compound; case; method; remark; quadrupole coupling C_Q of ⁷¹Ga [MHz]
low-density a-InGaZnO4 model with ρ = 5.53 g·cm⁻³; "Ga atom (bonded to 4 O; 3.45 Å from the defect) at an O vacancy holding two H (charge 0; as two H on metals; the missing O was bonded to 2 In and 1 Zn; nearest metals In at 2.0 Å, Zn at 2.1 Å, In at 2.1 Å, Zn at 3.6 Å and Zn at 3.6 Å)"; LAK on r2SCAN geometries; "such values missed their lab check; a learned potential made the glass"; 17.5